PtCo2NiB4 (Pm), -1.5% biaxial strain in the (100) plane by DFT-PBEsol => electronic density of states near the Fermi level (within about 0.2 eV) 0.525 states/eV per atom, strain energy 4.789 meV atom⁻¹, average in-plane stress (tensile positive) -6.075 GPa
Ba4TiSnO8 (C2/m) by SevenNet-0 (machine-learned potential) => atomic volume 16.4 Å³ per atom